DFT results

Na2LiRhH6(110) surface (space group Fm-3m), 5.1 Å thick layer by WC → E_vac − E_CBM 1.96 eV
Fe6GaSi (space group P4/mmm), Os substituting for Fe (site 2 of 3), 16.7% Os by PBEsol+DMFT → largest persistent d-electron local moment in the paramagnet 2.210 μB, largest unscreened (instantaneous) d-shell local moment 2.531 μB
Rb2ZrBr6 (space group Fm-3m) by LDA → calculated energy band gap 2.65 eV
cubic perovskite CsEuF3, lanthanum-on-europium substitution (La_Eu), 1 of 8 replaced by PBEsol → net spin magnetic moment per cell 49.28 μB, maximum site-projected spin moment 6.755 μB
La2IrNi4Sb3 (space group P-4m2) by HSE06 → DOS within ~0.4 eV of EF 0.625 states/eV per atom
Rb2NbCl6 (space group Fm-3m), sulfur-on-chlorine substitution (S_Cl), 1 of 24 replaced by r²SCAN+D3(BJ)-ATM → DOS within ~0.4 eV of EF 0.685 states/eV per atom
CaAl2Te4 (space group I422), arsenic-on-tellurium substitution (As_Te), 1 of 16 replaced by HSE06 → calculated largest energy gap near the Fermi level 1.897 eV, calculated occupied-unoccupied gap 0.000 eV
CsCNSe (space group Pnma), (100) surface, 4.0 Å film by HSEsol → calculated energy band gap 4.82 eV
barium manganite (space group R3m), neutral manganese monovacancy (V_Mn) (site 3 of 3), supercell size: 30 atoms, reference: pure elements by r2SCAN → energy of formation 8.42 eV
ScFeAl5 (space group P4/mmm), osmium-on-iron substitution (Os_Fe), 1 of 4 replaced by OFR2 → substitution energy E_sub -0.52 eV
Ru4CuAl5 (space group P4/m) by PBEsol → formation enthalpy -0.64 eV per atom
Ta2MoCrN4(11-20) surface (space group P-6m2), 7.1 Å thick layer by PBEsol → DOS within ~0.2 eV of EF 0.641 states/eV per atom